Calculated properties

[r2SCAN] tetragonal Rh₂MnAl (space group P4/mmm): density of states within about 0.2 eV of the Fermi level = 0.475 states/eV per atom, mean Fermi velocity = 3.890 10⁵ m/s, spin polarisation near the Fermi level = 43.79 %, largest spin moment on one atom = 3.869 μB
[optB88-vdW] monoclinic HfZr₂S₂Se₂Te₂ (space group Cm), +2.4% isotropic strain within the (001) plane: density of states within about 0.2 eV of the Fermi level = 0.110 states/eV per atom
[SevenNet-l3i5 (machine-learned potential)] Mg2SiO4 (space group Fd-3m), +2% biaxial strain in the (110) plane: energy relative to the unstrained cell = 8.348 meV/atom, mean in-plane stress, positive in tension = 6.794 GPa
[rev-vdW-DF2] A15 Nb₃Si, +3% isotropic strain within the (001) plane: calculated band gap = 0.00 eV [measured: unstrained Nb3Si (A15, Pm-3n): band gap = 0 eV (a metal, no gap)]
[HSE06] NbNi4Ga (space group P-1) (remark: doubtful: it relaxed to a cell whose proportions differ from the given one's by over 8%): calculated band gap = 0.00 eV
[SCAN+rVV10] orthorhombic CdTe (space group Pmmn): calculated smallest direct gap = 0.957 eV [measured: CdTe (β, F-43m): band gap = 1.44 eV (300 K)]
[PBEsol] monoclinic CaTaNbO₆ (space group Cm): volume = 13.6 Å³ per atom
[r2SCAN+D3(BJ)] AtCl3 (space group Cmc21): volume = 31.2 Å³ per atom